Computed values

Q: What does GW (G₀W₀@r²SCAN) give for Ca4STe4Zn (Immm, No. 71)?
A: The calculated electronic band gap is 1.9 eV.

Q: What does r²SCAN+D3(BJ) give for C4H9NS3 (P212121)?
A: The calculated electronic band gap is 1.8 eV.

Task: estimate the MS-B86bl result for ordered GaTe0.5S0.5 (P3m1, No. 156) (17% unlike-species pairs, P3m1 ordering).
Answer: calculated electronic band gap 0.2 eV

Task: estimate the r2SCAN result for Ba2HP (P4/nmm, No. 129).
Answer: calculated electronic band gap 1.0 eV

Q: What does HSE06 give for AgInSeTe (R3m, No. 160) (+2.4% biaxial strain parallel to (0001))?
A: The calculated electronic band gap is 0.0 eV.

Task: estimate the SCAN0 result for ordered CuIn0.5Al0.5SSe (P1, No. 1).
Answer: calculated electronic band gap 2.7 eV

Task: estimate the PBE0 result for europium hydride chloride (P4/nmm, No. 129) (-0.5% [110] uniaxial strain).
Answer: calculated electronic band gap 2.7 eV

Task: estimate the DD-r²SCANH result for O16SeSr2TeV4 (C2/m, No. 12).
Answer: calculated electronic band gap 2.9 eV